Computed values

1. trigonal GST, under +1.8% shear between [11-20] and [0001]: rev-vdW-DF2 mean distance to the nearest neighbour 2.990 Å, shortest distance from Sb to its first shell of neighbours 3.005 Å, longest distance from Sb to its first shell of neighbours 3.197 Å
2. BaMgO7Se2 in Ama2, no. 40, with the lattice vectors of BaMgTe2O7: r2SCAN mean distance to the nearest neighbour 1.869 Å, mean distance from the Se site to its first shell of neighbours 1.841 Å
3. ordered Zn0.5Mg0.5O, sheet: PBE mean distance to the nearest neighbour 2.092 Å, height between the outermost atoms 6.566 Å, lattice constant a 2.958 Å, mean distance from the Zn site to its 4 nearest neighbours 2.092 Å
4. ordered Cd0.5Hg0.5S0.5Te0.5 in R3m, no. 160, under +2.25% shear between [1-100] and [0001]: PBEsol mean distance to the nearest neighbour 2.600 Å, shortest distance from Te to its first shell of neighbours 2.763 Å, longest distance from Te to its first shell of neighbours 2.816 Å
5. GeSSe, sheet, with the lattice vectors of TiSSe: LDA mean distance to the nearest neighbour 2.423 Å, height between the outermost atoms 2.949 Å, mean distance from the Ge site to its 6 nearest neighbours 2.443 Å
6. Mo2NbTi in C2/m, no. 12, under +1.5% shear between [001] and [010]: PBE mean distance to the nearest neighbour 2.713 Å, shortest distance from Ti to its first shell of neighbours 2.713 Å, longest distance from Ti to its first shell of neighbours 3.227 Å
7. C6Si5Sn in P3m1, no. 156, +2.4% biaxial strain parallel to (0001), zero out-of-plane strain: PBE mean distance to the nearest neighbour 1.921 Å, shortest distance from C to its first shell of neighbours 1.862 Å, longest distance from C to its first shell of neighbours 2.084 Å
8. CsPbFBr2 in P4/mmm, -2.25% uniaxial strain along [110], other dimensions held: LDA mean distance to the nearest neighbour 2.840 Å, shortest distance from Br to its first shell of neighbours 2.919 Å, longest distance from Br to its first shell of neighbours 2.919 Å